First-principles data

[DFT-LDA] MoIrRh3Ni3 (space group P-4m2): electronic DOS in a window of about ±0.2 eV centered on the Fermi energy = 1.560 states/eV per atom